First-principles data

1. GdNi₂P₂ (space group I4/mmm): r²SCAN elastic shear modulus 91 GPa, modulus of elasticity in tension 228 GPa
2. LiGeBO4 (space group I-4): r²SCAN density 3.67 g/cm³, decomposition energy (negative if stable) -16 meV/atom, atomization energy per atom 5.55 eV atom⁻¹
3. Ag₂HgGeTe₂S₂ (space group C2), Cuᵢ: the study of a defect (r2SCAN+rVV10, against HSE06's band edges) E_form (mid-gap Fermi level, growth conditions favoring the defect) 0.64 eV, interstitial formation energy at mid-gap (elemental reference) 0.27 eV
4. Sc₃IrO₆ (space group R3̄), Hᵢ: r2SCAN, against HSE06's band edges donor ionisation energy (EC − ED) 2.20 eV, depth of the defect's deepest level from the nearer band edge 1.67 eV, acceptor ionization energy 1.67 eV, H⁺ interstitial formation energy at the valence band edge 0.38 eV